[r2SCAN+rVV10] Pm-3m KMgF3(100) on Pm-3m SrTiO3(100), fit 3: ideal work of separation = 0.768 J m⁻², smallest cross-interface atomic separation = 2.15 Å, interface dipole = -0.126 eV
[r2SCAN+rVV10 with HSE06 band edges] film of tetragonal AgIn5Se8(001) on tetragonal silver gallium sulfide (101): VBO (AgIn5Se8 − AgGaS2) = -0.258 eV, CBO (AgIn5Se8 − AgGaS2) = -1.35 eV
[r2SCAN+rVV10] monolayer HfS2 on HfSiS: ideal work of separation (unrelaxed) = 0.264 J m⁻², sheet-to-surface distance = 3.27 Å, work function Φ of the contact = 4.73 eV, vacuum level (VL) shift due to the added sheet = 0.415 eV
[r2SCAN+rVV10] hexagonal YCu5(11-21)/olivine-type beryllium aluminate (010) junction: smallest cross-interface atomic separation = 2.00 Å, interface dipole = 0.238 eV
[r2SCAN+rVV10] trigonal silver subfluoride (10-10)/rhombohedral perovskite cesium germanium iodide (11-20) junction: smallest cross-interface atomic separation = 1.79 Å, interface dipole = 0.139 eV
[r2SCAN+rVV10 with HSE06 band edges] cubic YMg(100)/hexagonal InGaO3(0001) (remark: this method failed a lab check: a barrier's change between two metals on one substrate): Schottky barrier to the conduction band = -0.542 eV, Schottky barrier to the valence band = 3.84 eV
[r2SCAN+rVV10] cubic hafnium nitride (100)/hexagonal zirconium diboride (0001) junction: ideal work of separation = 4.21 J m⁻², smallest cross-interface atomic separation = 2.34 Å, ΔΦ (HfN relative to ZrB2) = -3.97 eV
[r2SCAN+rVV10] Fm-3m Ag(111) on I41/a SrWO4(101), fit 3: smallest cross-interface atomic separation = 2.45 Å, interface dipole = 1.26 eV
[r2SCAN+rVV10] Im-3m W(100) on Cmcm CaSO4(010) (remark: this method failed a lab check: work of separation): ideal work of separation = 0.907 J m⁻²
[r2SCAN+rVV10 with HSE06 band edges] Fm-3m Pt(110) on Pmn21 Ag3PSe4(010) (remark: this method failed a lab check: a barrier's change between two metals on one substrate): Schottky barrier to the conduction band = 0.819 eV, Schottky barrier to the valence band = 0.509 eV
[r2SCAN+rVV10] hexagonal titanium(0001)/hexagonal zinc oxide (11-20) junction (remark: this method failed a lab check: work of separation): ideal work of separation = 4.54 J m⁻²
[r2SCAN+rVV10] face-centered cubic aluminum(111)/MAX-phase V2GaC(0001) junction: ideal work of separation = 3.98 J m⁻², smallest cross-interface atomic separation = 2.50 Å, ΔΦ (Al relative to V2GaC) = -0.766 eV
[r2SCAN+rVV10] cubic indium antimonide (110)/cubic barium stannate (110) junction, lattice match 2: ideal work of separation = 1.02 J m⁻², smallest cross-interface atomic separation = 1.98 Å, interface dipole = -0.585 eV
[r2SCAN] chalcopyrite copper indium telluride: net magnetic moment μ = 0.00 μ_B/atom
[r2SCAN] Fe3CoB4 (Pm): maximum atomic magnetic moment μ_max = 2.12 Bohr magnetons, spontaneous magnetization = 0.00 T, absolute spin polarisation at the Fermi level = 0.00 %, E(lowest non-FM order) − E(FM) = -44 meV per magnetic atom
[r2SCAN+rVV10] Fm-3m Ba2MgWO6(100) on Pnma LaYO3(100): ideal work of separation = 1.51 J m⁻², smallest cross-interface atomic separation = 1.92 Å, interface dipole = 0.515 eV
[r2SCAN+rVV10 with HSE06 band edges] film of tetragonal barium triselenide (100) on cubic magnesium sulfide (100), lattice match 2: VBO (BaSe3 − MgS) = 0.257 eV, CBO (BaSe3 − MgS) = -1.72 eV
[r2SCAN+rVV10] rhodium(111) on an yttrium fluoride (010) (β-YF3 structure) substrate: separation between the metal and substrate slabs = 2.63 Å
[r2SCAN+rVV10] cubic rubidium oxide (110)/cubic aluminum phosphide (110) junction: ideal work of separation = 1.16 J m⁻², smallest cross-interface atomic separation = 1.70 Å, interface dipole = -1.86 eV
[r2SCAN+rVV10 with HSE06 band edges] film of rhombohedral RbTbSe2(0001) on hexagonal molybdenum disulfide (0001) (remark: 4f levels left out): VBO (RbTbSe2 − MoS2) = 1.13 eV, CBO (RbTbSe2 − MoS2) = 2.22 eV
[r2SCAN with HSE06 band edges] HfC on InGaP2(001) (remark: this method failed a lab check: a barrier's change between two contacts on one III–V crystal; this method failed a lab check: a barrier's change between two nitrides or other such compounds on Si or Ge): Schottky barrier to the conduction band = 0.532 eV, Schottky barrier to the valence band = 1.20 eV
[r2SCAN+rVV10 with HSE06 band edges] Cm InGa3N4(010) [wurtzite (11-20)] on F-43m AlP(100): VBO (InGa3N4 − AlP) = -0.318 eV, CBO (InGa3N4 − AlP) = -0.396 eV
[r2SCAN+rVV10 with HSE06 band edges] Fm-3m Al(110) on Cmcm Sr2Ta2O7(010) (remark: this method failed a lab check: a barrier's change between two metals on one substrate): Schottky barrier to the conduction band = -0.0131 eV, Schottky barrier to the valence band = 4.37 eV
[r2SCAN+rVV10 with HSE06 band edges] tetragonal tantalum dioxide (110)/tetragonal lead titanate (100) (remark: this method failed a lab check: a barrier's change between two metals on one substrate): Schottky barrier to the conduction band = 0.275 eV, Schottky barrier to the valence band = 2.58 eV